Calculated properties

1. the gas-phase ion-pair formation e⁻ + AlMe2Br → AlMe2⁺ + Br⁻ + e⁻: B2GP-PLYP-D3(BJ)//ωB97X-D3(BJ) (remark: not checked against measurements) thermodynamic threshold energy at 0 K 7.41 eV
2. the gas-phase dissociative electron attachment e⁻ + ZnMe(OPh) → Zn(OPh)⁻ + CH3: ωB97M-V//ωB97X-D3(BJ) (remark: not checked against measurements) thermodynamic threshold energy at 0 K 0.99 eV
3. gas-phase ion-pair formation e⁻ + Sb(OEt) → Sb⁻ + OEt⁺ (rearranged) + e⁻: ωB97M-V//ωB97X-D3(BJ) (remark: not checked against measurements) thermodynamic threshold energy at 0 K 7.66 eV
4. the gas-phase ion-pair formation e⁻ + Ta(O)H → TaO⁺ + H⁻ + e⁻: CCSD(T)//ωB97X-D3(BJ) (remark: not checked against measurements; a ground state's spin is unsure) thermodynamic threshold energy at 0 K 9.64 eV
5. gas-phase ion-pair formation e⁻ + InBr3(SMe2) → InBr2(SMe2)⁺ + Br⁻ + e⁻: ωB97M-V//ωB97X-D3(BJ) (remark: not checked against measurements) thermodynamic threshold energy at 0 K 6.79 eV
6. gas-phase dissociative electron attachment e⁻ + TaMeCl → TaCl + CH3⁻: ωB97M-V//ωB97X-D3(BJ) (remark: not checked against measurements; includes a large, rough spin-orbit shift; a ground state's spin is unsure) thermodynamic threshold energy at 0 K 2.82 eV
7. gas-phase DI process e⁻ + RhH(PF₃)₃ → 2e⁻ + RhH(PF₃)₂⁺ + PF₃: PBE0-D3(BJ)//ωB97X-D3(BJ) (remark: not checked against measurements) thermodynamic threshold energy at 0 K 9.71 eV
8. electron-induced dipolar dissociation of gaseous GeCl₃(NCO) into Cl⁻ and GeCl₂(NCO)⁺: ωB97M-V//ωB97X-D3(BJ) (remark: not checked against measurements) thermodynamic threshold energy at 0 K 8.59 eV
9. gas-phase electron-impact dissociative ionization e + SiCl(NH₂)₂ → Si(NH₂)₂⁺ + Cl + 2e: ωB97M-V//ωB97X-D3(BJ) (remark: not checked against measurements) thermodynamic threshold energy at 0 K 10.92 eV
10. gas-phase dissociative ionization e⁻ + AlCl2(OMe) → AlCl2 + OCH3⁺ (rearranged) + 2 e⁻: ωB97M-V//ωB97X-D3(BJ) (remark: not checked against measurements) thermodynamic threshold energy at 0 K 12.02 eV
11. gas-phase ion-pair formation e⁻ + MeSH → CH3⁺ + SH⁻ + e⁻, parent molecule: methanethiol: r2SCAN-D4//ωB97X-D3(BJ) (remark: not checked against measurements) thermodynamic threshold energy at 0 K 10.86 eV
12. the gas-phase dissociative electron attachment e⁻ + SiMe2Br2 → SiMeBr2 + CH3⁻: ωB97M-V//ωB97X-D3(BJ) (remark: not checked against measurements) thermodynamic threshold energy at 0 K 3.92 eV
13. gas-phase dissociative ionization e⁻ + Ru(allyl)Cl(CO) → RuCl(CO)⁺ + allyl + 2 e⁻: PBE0-D3(BJ)//ωB97X-D3(BJ) (remark: not checked against measurements) thermodynamic threshold energy at 0 K 11.74 eV
14. gas-phase DI process e⁻ + GeCl(OH)₃ → 2e⁻ + GeCl(OH)₂⁺ + OH: r2SCAN-D4//ωB97X-D3(BJ) (remark: not checked against measurements) thermodynamic threshold energy at 0 K 12.23 eV
15. process e⁻ + Ir(C₂H₄)(CO) → Ir(CO)⁻ + C₂H₄ (DEA, gas phase): ωB97M-V//ωB97X-D3(BJ) (remark: not checked against measurements; unsure, as CCSD(T) disagrees; includes a large, rough spin-orbit shift) thermodynamic threshold energy at 0 K 0.78 eV
16. gas-phase dissociative ionization e⁻ + BH2(iPr) → BH2⁺ + iPr + 2 e⁻: ωB97M-V//ωB97X-D3(BJ) (remark: not checked against measurements) thermodynamic threshold energy at 0 K 12.38 eV
17. dissociative electron ionisation of an isolated HfOBr₂ molecule giving neutral HfBr₂, O⁺ and 2 outgoing electrons: B2GP-PLYP-D3(BJ)//ωB97X-D3(BJ) (remark: not checked against measurements) thermodynamic threshold energy at 0 K 21.07 eV
18. ionizing electron–CH₂(SiH₃)₂ collision producing CH₂SiH₃ + SiH₃⁺ + 2e in the gas phase, parent molecule: 1,3-disilapropane: B2GP-PLYP-D3(BJ)//ωB97X-D3(BJ) (remark: not checked against measurements) thermodynamic threshold energy at 0 K 11.69 eV
19. the gas-phase dissociative electron attachment e⁻ + SnClI2 → SnI2 + Cl⁻: B2GP-PLYP-D3(BJ)//ωB97X-D3(BJ) (remark: not checked against measurements) thermodynamic threshold energy at 0 K -1.49 eV
20. SiClBrI + Cl⁻ channel of DEA to gaseous SiCl₂BrI: PBE0-D3(BJ)//ωB97X-D3(BJ) (remark: not checked against measurements) thermodynamic threshold energy at 0 K 0.84 eV
21. gas-phase dissociative ionization e⁻ + InCl2(OSiMe3) → InCl2 + OSiMe3⁺ (rearranged) + 2 e⁻: ωB97M-V//ωB97X-D3(BJ) (remark: not checked against measurements) thermodynamic threshold energy at 0 K 9.65 eV
22. RhBr₂ + O⁻ channel of DEA to gaseous RhOBr₂: ωB97M-V//ωB97X-D3(BJ) (remark: not checked against measurements; unsure, as CCSD(T) disagrees) thermodynamic threshold energy at 0 K 1.75 eV
23. gas-phase dissociative electron attachment e⁻ + WO2Me2 → W(O)Me2⁻ + O: r2SCAN-D4//ωB97X-D3(BJ) (remark: not checked against measurements) thermodynamic threshold energy at 0 K 6.94 eV
24. gas-phase ion-pair formation e⁻ + CoCl(tmeda) → Co(tmeda)⁺ + Cl⁻ + e⁻, tmeda: tetramethylethylenediamine: PBE0-D3(BJ)//ωB97X-D3(BJ) (remark: not checked against measurements) thermodynamic threshold energy at 0 K 5.90 eV